Calculated properties

formula  symmetry  case  functional  nearest-neighbour distance of H in the bulk, charge state -1 [Å]  Löwdin partial charge of H in the bulk for the -1 charge state [e]
aluminum antimonide AlSb  F$\bar{4}$3m, cubic  hydrogen interstitial at the Al-core 30-degree Shockley partial, Burgers vector 1/6⟨112⟩, line along ⟨110⟩, glide plane (111), core structure: glide set, with its core atoms paired along the line, one defect per 17.5 Å of line  r²SCAN  1.84  -0.22